Calculated properties

optB88-vdW//rev-vdW-DF2 gives Al(Me-amd)(C2H5)2* on mixed Al/Ru-terminated RuAl(110) (Me-amd: N,N'-dimethylacetamidinate) (remark: the same calculation in rev-vdW-DF2 missed its lab check) a surface binding energy of the adsorbate, Eb (negative if bound) of -2.32 eV and a ΔE_form (ref. Al(s), CH4(g), NH3(g), H2(g)) of 3.50 eV.